TiV2N (P4/nmm) | r2SCAN meta-GGA | density: 5.79 g/cm³ | energy above competing phases: 5 meV/atom | cohesive energy: 5.71 eV/atom | states at Fermi level: 0.62 per eV per atom
AcAu2Cd4 (P4_2/mnm) | r2SCAN meta-GGA | density: 10.88 g/cm³ | energy above competing phases: -5 meV/atom | cohesive energy: 2.57 eV/atom | states at Fermi level: 0.33 per eV per atom
Hg27NS26 (F-43m) | HSEsol | density: 7.83 g/cm³ | energy above competing phases: 69 meV/atom
Sr2Pd5As3 (Ibam) | r2SCAN meta-GGA | density: 7.74 g/cm³ | energy above competing phases: 50 meV/atom | cohesive energy: 4.05 eV/atom | states at Fermi level: 0.58 per eV per atom
kesterite-type Cu2ZnSiTe4 | r2SCAN meta-GGA | density: 5.71 g/cm³ | cohesive energy: 3.11 eV/atom [experimental value: Cu2ZnSiTe4 (tetragonal): density = 5.795 g/cm³ (from X-ray cell)]
MnB4 (Pnnm), no spin | r2SCAN meta-GGA | density: 4.55 g/cm³ | cohesive energy: 5.81 eV/atom | states at Fermi level: 0.411 per eV per atom [experimental value: MnB4 (C2/m): density = 4.45 g/cm³ (X-ray density)]
erbium hafnate pyrochlore | r2SCAN meta-GGA | density: 9.51 g/cm³ | energy above competing phases: 61 meV/atom
Ba3ZnGe2 (Pnma) | r²SCAN+rVV10 | density: 5.17 g/cm³ | energy above competing phases: 53 meV/atom | cohesive energy: 3.33 eV/atom | states at Fermi level: 0.10 per eV per atom